First-principles data

## GeSe₂(110) in #205, slab thickness = 9.6 Å
r2SCAN results
remark: doubtful: it includes the strain energy of another functional's geometry
surface energy: 0.11 J/m²

## collapsed tetragonal CaFe2As2 in I4/mmm, (100) surface, 7.9 Å film
SevenNet-0 (machine-learned potential) results
surface energy: 1.15 J/m²